[DFT (r2SCAN)] Ir (space group Fm-3m), P migration by the interstitial mechanism, at the highest saddle for diffusion in three dimensions, P next to 4 Ir: d_min(P-Ir) = 2.04 angstrom, P offset from the nearest ideal Ir position = 1.57 angstrom, jump length of P = 1.67 angstrom
[HSE06-D3(BJ)//r2SCAN+rVV10] model native oxide of Cu: Cu2O(100), bridging OH coverage 5.6 per nm², reaction O-H* + MoCl5 → O-MoCl4* + HCl at a full inhibitor layer of aniline (bound by aniline + OH* → C6H6N* + H2O; 4.2 per nm²), 1.43 nm² of surface per supercell (remark: not checked against measurements; its electronic state is in doubt; the adsorbed precursor is ionized, so this holds only at about one per cell): activation barrier from the adsorbed state = 2.33 eV
[r2SCAN+rVV10] polar orthorhombic (space group No. 29) ZrO2 co-substituted with La (6.25% of cation sites) and Y (6.25% of cation sites) plus compensating O-site vacancies (3.12% of O sites), unstressed, disorder represented by a single Zr28La2Y2O62 quasirandom cell (remark: the polar phase is strongly distorted): ECN of La = 6.9, mean interatomic distance from La to its bonded neighbors = 2.415 angstrom, ECN of Zr = 6.5, mean interatomic distance from Zr to its bonded neighbors = 2.141 angstrom, ECN of Y = 6.9, mean interatomic distance from Y to its bonded neighbors = 2.298 angstrom
[PBE0-D3(BJ)] gas-phase reaction Mo(NEt2)6 → Mo(NHEt)(NEt2)5 + C2H4 (remark: not checked against measurements; a species has a lower, rearranged form): one-step enthalpic barrier at 298 K = 260.1 kJ/mol, single-step entropy of activation, ΔS‡, at 298 K and 1 bar = -5 J/(mol K)
[PBE0-D3(BJ) on r2SCAN+rVV10 geometries] low-k organosilicate glass (SiCOH) with a 2:3 CH3:Si ratio (Si27C18O45H54 supercell), reaction Si-O + NH3 → Si-NH2 + H-O of one molecule with one Si-O bond, attack on Si bonded to 4 O, cleaving one typical 1.61 Å bond to O that bridges 2 Si at 145° (remark: not checked against measurements; the glass is a bond-switching model): energy of the pre-reaction complex relative to the gas-phase molecule and the bare glass = -0.36 eV
[DFT-PBEsol] N GB diffusion in fcc Rh (along the Σ7 (321)[-111] symmetric tilt GB) (remark: the same calculation in r2SCAN missed its lab check): E_seg relative to the most stable bulk Rh site (negative = bound) = -0.92 eV
[DFT (r2SCAN)] Nb4N3 (space group I4/mmm): mean net atomic charge of Nb from Bader (QTAIM) analysis = 1.36 e, mean net atomic charge of N from Bader (QTAIM) analysis = -1.82 e
[DFT (r2SCAN)] TiSi2 (space group Fddd), free-standing 1.49 nm thick (001) film, with a the shortest axis and c the longest, 7 atomic layers (remark: not checked against measurements): energy ΔE above the bulk crystalline phase (T = 0 K) = 0.234 eV/atom, surface excess energy based on nominal area at 0 K = 2.00 J m⁻²